Compound	Case	Theory	Remark	Gibbs free energy barrier at 80 °C (largest rise from the reactants or any preceding minimum) [kJ mol⁻¹]	lg(k/s⁻¹) per bond from Eyring theory at 80 °C and c(etchant) = 1 mol/L
aqueous cleavage of the Si-Sb bond of SiH2(OH)-SbH2 (a cluster model of antimony-doped silicon) by F⁻	extra explicit waters: 3, etchant: 1 M, mechanism: associative	ωB97M-V/SMD//B3LYP-D4	this method missed its lab check; the change with temperature is unreliable	52.2	5.1